Relaxed structures from a DFT study of the reaction OH* + H2O2 → OOH* + H2O (surface group's replacement) on hydroxylated α-Al2O3(0001), with 15.3 bridging OH per nm²

They can include metastable forms, forms that only their symmetry keeps from distorting, and reference structures, such as a clean host or a free molecule. Many lattices were held, and may come from another functional. Learned potentials proposed many of the starting structures, and made any amorphous part.

A slab (49 Al, 21 H and 85 O atoms), relaxed in r2SCAN+rVV10 with the first 35 atoms held:
155
Lattice="12.5758 0 0 -6.2879 10.891 0 0 0 22.5" pbc="T T F"
Al 0.001 0 6
Al 8.085 1.556 6
Al 3.594 3.112 6
Al -0.897 4.668 6
Al 7.187 6.224 6
Al 2.696 7.78 6
Al -1.796 9.335 6
O 11.002 0.59 6.137
O 1.299 1.069 6.137
O 3.871 1.453 6.137
O 6.511 2.146 6.137
O 9.383 2.625 6.137
O -0.621 3.009 6.137
O 2.019 3.702 6.137
O 4.892 4.181 6.137
O 7.464 4.565 6.137
O -2.472 5.258 6.137
O 0.401 5.737 6.137
O 2.972 6.121 6.137
O 5.612 6.814 6.137
O -4.091 7.293 6.137
O -1.519 7.677 6.137
O 1.121 8.369 6.137
O 3.994 8.848 6.137
O 6.565 9.233 6.137
O -3.37 9.925 6.137
O -0.498 10.404 6.137
O 2.074 10.789 6.137
Al 5.391 1.038 7.002
Al 0.899 2.594 7.002
Al 8.984 4.149 7.002
Al 4.492 5.705 7.002
Al 0.001 7.261 7.002
Al -4.491 8.817 7.002
Al 3.594 10.373 7.002
Al 2.695 0.518 7.279
Al 10.78 2.074 7.279
Al 6.289 3.631 7.278
Al 1.797 5.186 7.277
Al -2.694 6.743 7.278
Al 5.391 8.299 7.279
Al 0.899 9.855 7.278
O 4.277 0.067 8.279
O 6.788 0.56 8.277
O 9.599 0.933 8.277
O -0.215 1.622 8.282
O 2.296 2.113 8.276
O 5.108 2.488 8.277
O 7.87 3.178 8.279
O 10.382 3.67 8.277
O 0.616 4.043 8.278
O 3.376 4.732 8.278
O 5.887 5.226 8.278
O 8.7 5.599 8.275
O -1.113 6.291 8.277
O 1.397 6.782 8.271
O 4.208 7.153 8.276
O 6.969 7.846 8.279
O -3.093 8.34 8.275
O -0.282 8.712 8.276
O 2.479 9.402 8.277
O 4.991 9.895 8.277
O -4.775 10.267 8.278
Al 3.595 3.108 9.144
Al -0.897 4.667 9.147
Al 7.187 6.223 9.147
Al 2.694 7.777 9.139
Al 8.087 1.556 9.152
Al -1.796 9.335 9.15
Al 6.288 10.887 9.158
Al 5.392 1.038 9.609
Al 0.892 2.586 9.606
Al 8.981 4.15 9.607
Al 4.489 5.706 9.607
Al -0.002 7.266 9.603
Al -4.496 8.821 9.608
Al 3.593 10.376 9.609
O 8.361 0.125 10.458
O 11.188 0.48 10.468
O 1.111 0.963 10.467
O 3.87 1.677 10.46
O 6.695 2.039 10.465
O 9.198 2.523 10.464
O -0.615 3.237 10.47
O 2.199 3.581 10.465
O 4.696 4.075 10.464
O 7.462 4.793 10.457
O -2.284 5.147 10.458
O 0.215 5.636 10.459
O 2.957 6.336 10.451
O 5.793 6.702 10.47
O 8.304 7.187 10.453
O -1.519 7.903 10.455
O 1.312 8.253 10.458
O 3.813 8.739 10.453
O 6.562 9.457 10.463
O -3.184 9.814 10.464
O -0.681 10.298 10.464
Al 2.693 0.516 11.383
Al 10.782 2.074 11.391
Al 6.289 3.643 11.388
Al 1.79 5.168 11.36
Al -2.688 6.746 11.377
Al 5.393 8.295 11.412
Al 0.907 9.851 11.386
Al 12.548 0.01 11.734
Al 8.061 1.582 11.721
Al 3.584 3.122 11.708
Al -0.925 4.69 11.715
Al 7.186 6.254 11.709
Al 2.713 7.813 11.69
Al -1.813 9.359 11.721
O 6.94 0.444 12.603
H 4.834 0.595 12.642
O 9.601 1.107 12.566
O -0.426 1.537 12.632
O 2.461 2.002 12.62
O 5.119 2.665 12.566
O 7.655 3.107 12.623
O -2.042 3.557 12.607
O 0.606 4.274 12.617
O 3.189 4.674 12.561
O 6.039 5.143 12.59
O 8.718 5.766 12.555
O -1.323 6.219 12.613
H 4.424 6.404 12.632
O 1.514 6.707 12.566
H -0.578 6.845 12.626
O 4.199 7.352 12.627
O 6.781 7.769 12.609
O -2.939 8.225 12.6
H 7.525 8.396 12.635
O -0.27 8.878 12.553
O 2.28 9.314 12.607
O 5.118 9.769 12.587
O -4.765 10.438 12.562
O -2.217 10.881 12.623
H 0.333 2.144 12.679
H 8.409 3.723 12.652
H 3.035 9.927 12.654
H 7.321 0.158 13.438
H 2.883 1.665 13.416
H -1.637 3.279 13.434
H 2.821 4.639 13.447
H 6.387 4.892 13.449
H -2.55 7.938 13.431
H 5.373 9.421 13.446
H 9.769 1.364 13.474
H 5.317 2.906 13.472
H 0.667 4.747 13.455
H 8.884 6.027 13.462
H -0.064 9.05 13.473
H -4.605 10.665 13.479
O 1.832 6.502 13.979
H 2.74 6.868 14.008

A slab (49 Al, 21 H and 85 O atoms), relaxed in r2SCAN+rVV10 with the first 35 atoms held:
155
Lattice="12.5758 0 0 -6.2879 10.891 0 0 0 22.5" pbc="T T F"
Al 0.001 0 6
Al 8.085 1.556 6
Al 3.594 3.112 6
Al -0.897 4.668 6
Al 7.187 6.224 6
Al 2.696 7.78 6
Al -1.796 9.335 6
O 11.002 0.59 6.137
O 1.299 1.069 6.137
O 3.871 1.453 6.137
O 6.511 2.146 6.137
O 9.383 2.625 6.137
O -0.621 3.009 6.137
O 2.019 3.702 6.137
O 4.892 4.181 6.137
O 7.464 4.565 6.137
O -2.472 5.258 6.137
O 0.401 5.737 6.137
O 2.972 6.121 6.137
O 5.612 6.814 6.137
O -4.091 7.293 6.137
O -1.519 7.677 6.137
O 1.121 8.369 6.137
O 3.994 8.848 6.137
O 6.565 9.233 6.137
O -3.37 9.925 6.137
O -0.498 10.404 6.137
O 2.074 10.788 6.137
Al 5.39 1.038 7.002
Al 0.899 2.594 7.002
Al 8.984 4.149 7.002
Al 4.492 5.705 7.002
Al 0.001 7.261 7.002
Al -4.49 8.817 7.002
Al 3.594 10.373 7.002
Al 2.695 0.519 7.279
Al 10.78 2.074 7.279
Al 6.29 3.631 7.278
Al 1.797 5.187 7.278
Al -2.694 6.743 7.279
Al 5.391 8.299 7.279
Al 0.899 9.854 7.279
O 4.276 0.067 8.28
O 6.788 0.559 8.277
O 9.599 0.932 8.277
O -0.215 1.622 8.28
O 2.296 2.115 8.277
O 5.108 2.488 8.276
O 7.87 3.178 8.279
O 10.382 3.67 8.276
O 0.616 4.043 8.277
O 3.376 4.734 8.28
O 5.889 5.227 8.276
O 8.7 5.599 8.276
O -1.115 6.291 8.276
O 1.398 6.784 8.275
O 4.208 7.154 8.278
O 6.97 7.846 8.279
O -3.094 8.339 8.276
O -0.282 8.712 8.279
O 2.479 9.402 8.28
O 4.991 9.894 8.277
O -4.774 10.267 8.277
Al 3.597 3.108 9.146
Al -0.898 4.668 9.147
Al 7.188 6.223 9.149
Al 8.087 1.555 9.151
Al 2.695 7.778 9.15
Al -1.796 9.334 9.152
Al -6.287 10.888 9.152
Al 5.39 1.036 9.608
Al 0.893 2.589 9.605
Al 8.981 4.15 9.607
Al 4.49 5.708 9.604
Al -0.005 7.266 9.604
Al -4.493 8.818 9.608
Al 3.592 10.375 9.609
O 0.212 5.634 10.448
O 8.36 0.122 10.46
O 11.188 0.479 10.466
O 1.113 0.963 10.462
O 3.869 1.678 10.458
O 6.696 2.034 10.462
O 9.198 2.52 10.463
O -0.617 3.235 10.463
O 2.203 3.585 10.466
O 4.703 4.075 10.461
O 7.461 4.789 10.457
O -2.286 5.144 10.46
O 2.965 6.344 10.46
O 5.796 6.702 10.465
O 8.298 7.186 10.46
O -1.523 7.902 10.457
O 1.308 8.252 10.47
O 3.81 8.743 10.462
O 6.564 9.458 10.461
O -3.186 9.813 10.465
O -0.685 10.298 10.464
Al 2.696 0.517 11.385
Al 10.783 2.076 11.389
Al 6.293 3.629 11.38
Al 1.788 5.172 11.353
Al -2.693 6.74 11.381
Al 5.397 8.298 11.392
Al 0.898 9.854 11.389
Al 12.555 0.022 11.721
Al 8.065 1.577 11.719
Al 3.574 3.126 11.713
Al -0.916 4.688 11.715
Al 7.167 6.244 11.716
Al 2.69 7.817 11.721
Al -1.819 9.355 11.723
O 6.934 0.448 12.601
H 4.826 0.596 12.645
O 9.605 1.101 12.565
O -0.421 1.544 12.626
O 2.447 2.008 12.604
O 5.114 2.66 12.559
O 7.66 3.1 12.621
O -2.038 3.555 12.605
H 8.413 3.717 12.646
O 0.627 4.258 12.586
O 3.203 4.685 12.6
O 6.035 5.112 12.595
H 3.984 5.272 12.553
O 8.706 5.763 12.558
O -1.327 6.211 12.613
O 1.502 6.685 12.565
H -0.574 6.829 12.638
O 4.213 7.322 12.56
O 6.766 7.764 12.623
O -2.944 8.22 12.604
H 7.522 8.377 12.647
O -0.276 8.88 12.557
O 2.269 9.327 12.621
O 5.143 9.778 12.603
O -4.766 10.439 12.563
O -2.222 10.88 12.623
H 0.332 2.16 12.668
H 3.017 9.95 12.656
H 7.308 0.162 13.439
H 2.834 1.721 13.435
H -1.636 3.28 13.434
H 0.729 4.704 13.438
H 6.414 4.832 13.433
H -2.548 7.931 13.431
H 5.52 9.493 13.44
H 9.772 1.361 13.471
H 5.296 2.891 13.47
H 8.879 6.016 13.466
H 4.322 7.553 13.484
H -0.074 9.057 13.476
H -4.597 10.687 13.472
H 2.481 5.672 13.809
O 1.805 6.379 13.962

A slab (49 Al, 21 H and 85 O atoms), relaxed in r2SCAN+rVV10 with the first 35 atoms held:
155
Lattice="12.5758 0 0 -6.2879 10.891 0 0 0 22.5" pbc="T T F"
Al 0.001 0 6
Al 8.085 1.556 6
Al 3.594 3.112 6
Al -0.897 4.668 6
Al 7.187 6.224 6
Al 2.696 7.78 6
Al -1.796 9.335 6
O 11.002 0.59 6.137
O 1.299 1.069 6.137
O 3.871 1.453 6.137
O 6.511 2.146 6.137
O 9.383 2.625 6.137
O -0.621 3.009 6.137
O 2.019 3.702 6.137
O 4.892 4.181 6.137
O 7.464 4.565 6.137
O -2.472 5.258 6.137
O 0.401 5.737 6.137
O 2.972 6.121 6.137
O 5.612 6.814 6.137
O -4.091 7.293 6.137
O -1.519 7.677 6.137
O 1.121 8.369 6.137
O 3.994 8.848 6.137
O 6.565 9.233 6.137
O -3.37 9.925 6.137
O -0.498 10.404 6.137
O 2.074 10.788 6.137
Al 5.39 1.038 7.002
Al 0.899 2.594 7.002
Al 8.984 4.149 7.002
Al 4.492 5.705 7.002
Al 0.001 7.261 7.002
Al -4.49 8.817 7.002
Al 3.594 10.373 7.002
Al 2.695 0.517 7.279
Al 10.779 2.073 7.279
Al 6.29 3.631 7.278
Al 1.797 5.189 7.277
Al -2.695 6.743 7.277
Al 5.389 8.299 7.281
Al 0.901 9.854 7.279
O 4.277 0.068 8.281
O 6.788 0.561 8.278
O 9.6 0.932 8.276
O -0.213 1.622 8.282
O 2.296 2.115 8.28
O 5.107 2.488 8.279
O 7.869 3.177 8.279
O 10.381 3.669 8.275
O 0.617 4.043 8.28
O 3.376 4.731 8.277
O 5.888 5.224 8.277
O 8.699 5.598 8.274
O -1.115 6.291 8.275
O 1.398 6.782 8.276
O 4.207 7.152 8.279
O 6.971 7.847 8.277
O -3.092 8.341 8.274
O -0.281 8.712 8.277
O 2.478 9.401 8.278
O 4.991 9.894 8.276
O -4.773 10.27 8.28
Al 3.595 3.114 9.135
Al -0.9 4.668 9.141
Al 7.186 6.223 9.148
Al -1.795 9.333 9.148
Al 8.09 1.554 9.153
Al 2.696 7.78 9.16
Al 6.287 10.887 9.158
Al 5.398 1.035 9.607
Al 0.892 2.591 9.608
Al 8.976 4.149 9.605
Al 4.492 5.711 9.61
Al 0.001 7.267 9.603
Al -4.497 8.819 9.607
Al 3.592 10.367 9.611
O 8.31 7.187 10.449
O 8.359 0.124 10.457
O 11.188 0.478 10.465
O 1.114 0.971 10.474
O 3.869 1.671 10.461
O 6.689 2.04 10.471
O 9.194 2.52 10.46
O -0.622 3.233 10.464
O 2.201 3.585 10.482
O 4.697 4.077 10.469
O 7.463 4.793 10.459
O -2.29 5.145 10.455
O 0.204 5.632 10.454
O 2.964 6.319 10.459
O 5.804 6.702 10.46
O -1.518 7.902 10.456
O 1.311 8.243 10.467
O 3.804 8.735 10.456
O 6.565 9.462 10.462
O -3.183 9.812 10.464
O -0.68 10.296 10.463
Al 2.691 0.507 11.374
Al 10.773 2.067 11.385
Al 6.299 3.647 11.403
Al 1.767 5.194 11.364
Al -2.687 6.746 11.377
Al 5.388 8.295 11.411
Al 0.916 9.841 11.383
Al 12.547 0.01 11.735
Al 8.055 1.578 11.722
Al 3.608 3.096 11.681
Al -0.939 4.681 11.7
Al 7.188 6.26 11.709
Al 2.704 7.779 11.741
Al -1.808 9.356 11.716
O 6.935 0.436 12.601
H 4.855 0.584 12.638
O 9.597 1.104 12.562
O -0.433 1.538 12.631
O 5.124 2.676 12.583
O 7.663 3.106 12.623
O -2.052 3.553 12.601
H 8.423 3.714 12.649
O 0.595 4.243 12.602
O 3.228 4.661 12.576
O 6.045 5.149 12.592
O 8.722 5.771 12.554
O -1.314 6.209 12.613
O 1.577 6.639 12.62
H -0.567 6.833 12.627
O 4.239 7.377 12.601
O 6.796 7.779 12.602
O -2.933 8.226 12.601
H 7.544 8.399 12.623
O -0.27 8.869 12.558
O 2.273 9.312 12.611
O 5.121 9.778 12.586
O -4.758 10.457 12.563
O -2.21 10.886 12.619
O 2.494 2.018 12.669
H 0.313 2.158 12.67
H 4.464 6.439 12.702
H 3.04 9.911 12.653
H 7.327 0.154 13.433
H 3.003 1.604 13.377
H -1.653 3.271 13.428
H 0.621 4.743 13.423
H -2.542 7.94 13.431
H 5.358 9.411 13.442
H 9.768 1.35 13.471
H 5.219 3.019 13.474
H 6.375 4.914 13.463
H 8.879 6.034 13.461
H 1.989 6.379 13.453
H -0.082 9.104 13.468
H -4.609 10.685 13.481
H 2.31 3.65 13.873
O 2.876 4.442 13.976

A slab (49 Al, 21 H and 85 O atoms), relaxed in r2SCAN+rVV10 with the first 35 atoms held:
155
Lattice="12.5758 0 0 -6.2879 10.891 0 0 0 22.5" pbc="T T F"
Al 0.001 0 6
Al 8.085 1.556 6
Al 3.594 3.112 6
Al -0.897 4.668 6
Al 7.187 6.224 6
Al 2.696 7.78 6
Al -1.796 9.335 6
O 11.002 0.59 6.137
O 1.299 1.069 6.137
O 3.871 1.453 6.137
O 6.511 2.146 6.137
O 9.383 2.625 6.137
O -0.621 3.009 6.137
O 2.019 3.702 6.137
O 4.892 4.181 6.137
O 7.464 4.565 6.137
O -2.472 5.258 6.137
O 0.401 5.737 6.137
O 2.972 6.121 6.137
O 5.612 6.814 6.137
O -4.091 7.293 6.137
O -1.519 7.677 6.137
O 1.121 8.369 6.137
O 3.994 8.848 6.137
O 6.565 9.233 6.137
O -3.37 9.925 6.137
O -0.498 10.404 6.137
O 2.074 10.788 6.137
Al 5.39 1.038 7.002
Al 0.899 2.594 7.002
Al 8.984 4.149 7.002
Al 4.492 5.705 7.002
Al 0.001 7.261 7.002
Al -4.49 8.817 7.002
Al 3.594 10.373 7.002
Al 2.695 0.519 7.279
Al 10.78 2.075 7.279
Al 6.289 3.631 7.279
Al 1.797 5.186 7.278
Al -2.694 6.742 7.279
Al 5.391 8.299 7.279
Al 0.899 9.855 7.278
O 4.277 0.067 8.279
O 6.788 0.559 8.278
O 9.599 0.932 8.279
O -0.216 1.622 8.28
O 2.296 2.113 8.274
O 5.108 2.487 8.276
O 7.869 3.178 8.28
O 10.382 3.67 8.277
O 0.614 4.043 8.276
O 3.376 4.734 8.279
O 5.889 5.227 8.275
O 8.7 5.599 8.277
O -1.114 6.292 8.279
O 1.396 6.785 8.275
O 4.208 7.155 8.278
O 6.97 7.846 8.279
O -3.092 8.338 8.277
O -0.283 8.712 8.278
O 2.479 9.402 8.28
O 4.991 9.895 8.277
O -4.774 10.266 8.277
Al 3.595 3.108 9.148
Al 7.186 6.221 9.149
Al 2.694 7.778 9.143
Al -1.795 9.335 9.148
Al 8.087 1.555 9.151
Al -0.896 4.667 9.152
Al -6.286 10.889 9.152
Al 5.389 1.039 9.608
Al 0.894 2.59 9.605
Al 8.982 4.151 9.608
Al 4.486 5.706 9.61
Al -0.002 7.262 9.605
Al -4.495 8.818 9.607
Al 3.593 10.377 9.608
O 8.362 0.121 10.465
O 11.187 0.479 10.467
O 1.111 0.961 10.46
O 3.87 1.677 10.459
O 6.697 2.032 10.467
O 9.199 2.521 10.463
O -0.617 3.236 10.467
O 2.202 3.582 10.455
O 4.707 4.073 10.455
O 7.461 4.789 10.458
O -2.286 5.145 10.463
O 0.214 5.631 10.454
O 2.956 6.349 10.456
O 5.796 6.701 10.463
O 8.297 7.187 10.46
O -1.515 7.904 10.467
O 1.301 8.265 10.467
O 3.811 8.744 10.46
O 6.564 9.456 10.461
O -3.185 9.814 10.461
O -0.683 10.301 10.468
Al 2.694 0.521 11.384
Al 10.785 2.078 11.389
Al 6.289 3.63 11.384
Al 1.796 5.159 11.379
Al -2.699 6.74 11.38
Al 5.399 8.296 11.393
Al 0.9 9.855 11.389
Al 12.553 0.021 11.721
Al 8.068 1.58 11.717
Al 3.574 3.138 11.714
Al -0.915 4.692 11.724
Al 7.163 6.24 11.717
Al 2.7 7.814 11.7
Al -1.825 9.355 11.71
O 1.47 6.719 12.516
O 4.212 7.313 12.546
O 6.955 0.442 12.621
H 4.805 0.621 12.641
O 9.607 1.103 12.568
O -0.42 1.544 12.626
O 2.441 2.005 12.591
O 5.111 2.655 12.564
O 7.662 3.099 12.623
O -2.038 3.557 12.61
H 8.414 3.718 12.646
O 0.62 4.257 12.592
O 3.156 4.661 12.588
O 6.041 5.107 12.604
O 8.705 5.765 12.56
O -1.333 6.219 12.618
H -0.583 6.838 12.617
O 6.765 7.762 12.624
O -2.951 8.225 12.6
H 7.522 8.374 12.646
O -0.294 8.912 12.623
O 2.272 9.312 12.63
O 5.139 9.776 12.603
O -4.768 10.436 12.562
O -2.222 10.879 12.623
H 0.336 2.158 12.66
H 3.881 5.304 12.654
H 3.028 9.925 12.665
H 7.398 0.164 13.428
H 2.807 1.745 13.44
H -1.625 3.28 13.433
H 6.437 4.824 13.432
H -2.548 7.937 13.424
H -0.248 9.402 13.448
H 5.517 9.482 13.437
H 9.774 1.384 13.469
H 5.271 2.927 13.468
H 0.817 4.651 13.45
H 8.874 6.024 13.467
H 4.324 7.481 13.482
H -4.597 10.69 13.469
O 1.679 6.554 13.95
H 1.17 7.327 14.244

A slab (49 Al, 21 H and 85 O atoms), relaxed in r2SCAN+rVV10 with the first 35 atoms held:
155
Lattice="12.5758 0 0 -6.2879 10.891 0 0 0 22.5" pbc="T T F"
Al 0.001 0 6
Al 8.085 1.556 6
Al 3.594 3.112 6
Al -0.897 4.668 6
Al 7.187 6.224 6
Al 2.696 7.78 6
Al -1.796 9.335 6
O 11.002 0.59 6.137
O 1.299 1.069 6.137
O 3.871 1.453 6.137
O 6.511 2.146 6.137
O 9.383 2.625 6.137
O -0.621 3.009 6.137
O 2.019 3.702 6.137
O 4.892 4.181 6.137
O 7.464 4.565 6.137
O -2.472 5.258 6.137
O 0.401 5.737 6.137
O 2.972 6.121 6.137
O 5.612 6.814 6.137
O -4.091 7.293 6.137
O -1.519 7.677 6.137
O 1.121 8.369 6.137
O 3.994 8.848 6.137
O 6.565 9.233 6.137
O -3.37 9.925 6.137
O -0.498 10.404 6.137
O 2.074 10.788 6.137
Al 5.39 1.038 7.002
Al 0.899 2.594 7.002
Al 8.984 4.149 7.002
Al 4.492 5.705 7.002
Al 0.001 7.261 7.002
Al -4.49 8.817 7.002
Al 3.594 10.373 7.002
Al 2.697 0.517 7.273
Al 10.778 2.076 7.275
Al 6.288 3.628 7.269
Al 1.799 5.207 7.285
Al -2.69 6.746 7.272
Al 5.372 8.295 7.286
Al 0.911 9.842 7.292
O 3.385 4.694 8.246
O 4.271 0.071 8.285
O 6.789 0.559 8.286
O 9.606 0.947 8.289
O -0.222 1.629 8.292
O 2.289 2.098 8.276
O 5.112 2.477 8.277
O 7.876 3.179 8.284
O 10.386 3.673 8.288
O 0.614 4.042 8.284
O 5.898 5.209 8.265
O 8.703 5.596 8.278
O -1.129 6.295 8.274
O 1.39 6.791 8.281
O 4.216 7.15 8.29
O 6.968 7.849 8.289
O -3.102 8.342 8.277
O -0.31 8.723 8.251
O 2.488 9.415 8.301
O 5.012 9.92 8.258
O -4.775 10.267 8.286
Al 0 0.002 9.142
Al 8.087 1.553 9.145
Al 3.597 3.085 9.128
Al -0.894 4.687 9.148
Al 7.188 6.211 9.122
Al -1.796 9.338 9.145
Al 2.691 7.792 9.377
Al 5.393 1.024 9.612
Al 0.882 2.586 9.591
Al 8.994 4.152 9.606
Al 4.467 5.685 9.557
Al 0.011 7.301 9.585
Al -4.488 8.823 9.595
Al 3.586 10.376 9.601
O 2.2 3.555 10.437
O 4.707 4.062 10.447
O 0.212 5.665 10.443
O 2.99 6.267 10.384
O 5.806 6.645 10.433
O 8.295 7.186 10.447
O 1.243 8.27 10.443
O 3.876 8.819 10.439
O 8.367 0.137 10.493
O 11.174 0.492 10.511
O 1.098 0.961 10.469
O 3.869 1.675 10.473
O 6.691 2.051 10.457
O 9.202 2.537 10.491
O -0.596 3.257 10.493
O 7.469 4.784 10.467
O -2.282 5.152 10.475
O -1.536 7.914 10.453
O 6.549 9.462 10.481
O -3.197 9.822 10.466
O -0.685 10.295 10.475
Al 1.856 5.195 11.185
Al 5.35 8.214 11.191
Al 2.688 0.518 11.375
Al 10.796 2.115 11.393
Al 6.273 3.639 11.362
Al -2.697 6.763 11.362
Al 0.959 9.759 11.373
Al 12.527 0.016 11.714
Al 8.029 1.595 11.7
Al 3.566 3.155 11.698
Al -0.886 4.756 11.732
Al 7.192 6.238 11.683
Al -1.798 9.368 11.708
O 3.132 4.719 12.543
H 3.858 5.352 12.527
O 6.763 7.792 12.535
H 7.55 8.37 12.525
O 4.056 0.001 12.625
O 6.888 0.458 12.563
H 4.815 0.612 12.623
O 9.577 1.149 12.623
O -0.42 1.536 12.643
H 0.406 2.049 12.646
O 2.408 2.051 12.612
O 5.091 2.706 12.579
O 7.637 3.121 12.626
O -1.959 3.584 12.643
H 8.385 3.745 12.636
O 0.712 4.667 12.572
O 6.033 5.168 12.63
O 8.702 5.777 12.567
O -1.366 6.271 12.61
O 4.281 7.333 12.639
O -2.967 8.259 12.583
O -0.251 8.85 12.6
O -4.795 10.454 12.571
H -0.673 6.95 12.66
H 2.722 10.507 12.728
O 2.351 9.582 12.774
O 5.19 9.76 12.85
H 4.927 6.795 13.122
H 1.143 4.207 13.291
H 5.906 9.309 13.343
H 2.814 1.748 13.431
H 6.478 4.839 13.418
H -2.613 7.975 13.43
Al 3.743 8.797 13.421
H 7.123 0.278 13.476
H 9.677 1.513 13.506
H 5.246 2.992 13.479
H -1.553 3.298 13.466
H 8.876 6.056 13.466
H -0.134 9.183 13.493
H -4.624 10.689 13.484
O 3.644 8.77 15.173
O 5.046 8.337 15.408
H 4.887 7.507 15.876
